First-principles data

| Formula | System | Functional | Remark | Isotropic ⁶⁹Ga hyperfine coupling a [MHz] | Axial ⁶⁹Ga hyperfine coupling b (A∥ = a + 2b) [MHz] |
|---|---|---|---|---|---|
| GaN | substitutional Nb impurity at the Ga site, charge +1, spin 1/2, about C1 symmetry, nucleus: Ga with 4 N at 1.93 to 1.96 Å, 3.28 Å from the atom with the most spin, the lower in isotropic coupling's size of 2 such | r²SCAN on HSE06 geometries | the isotropic part lacks core polarization; in a test radical the isotropic part was over 25% off the all-electron value | 99.6 | 3.90 |